DFT results

compound	symmetry	case	method	remark	result
TaPO₅	P4/nmm	-	DFT-r2SCAN	-	enthalpy of formation -2.79 eV/atom
ThCoPb	P6̄2m	-	DFT-r2SCAN	-	density 12.58 g/cm³; nearest-neighbor distance averaged over all atoms 2.881 angstrom; cell parameter a 7.500 angstrom; c 4.051 angstrom; mean nearest-neighbour (NN) distance of lead for a coordination number of 12 3.148 angstrom
tungstenite (WS₂)	P6₃/mmc	neutral S vacancy, supercell of 24 atoms, under tungsten-rich conditions	PET-OMat-S (machine-learned potential)	doubtful: it includes the strain energy of another functional's geometry	energy of formation 1.77 eV
TiRu2Cu	P4/mmm	(110) surface, 4.3 Å film	DFT (LDA)	doubtful: it includes the strain energy of another functional's geometry	specific surface energy 2.24 J/m2
(101̄1) Rb₂CO₃ surface	P6₃/mcm	6.1 Å thick film	revPBE	-	IP 2.94 eV
Mg2CdZnO4	P3m1	(11-20) surface, 6.7 Å film	HSE06@PBE	-	IP 6.97 eV
In2AlPAs2	Imm2	-	MACE-MPA-0 (machine-learned potential)	without LO-TO splitting	highest-frequency Γ mode without LO–TO splitting 371 cm⁻¹
CoRu₇Ge₄Si₄	P1	two solute atoms near each other	DFT-r2SCAN	doubtful: the moment doesn't fit the electron count, so bands are partly filled on this k-mesh	theoretical gap between the highest occupied and lowest unoccupied levels 0.000 eV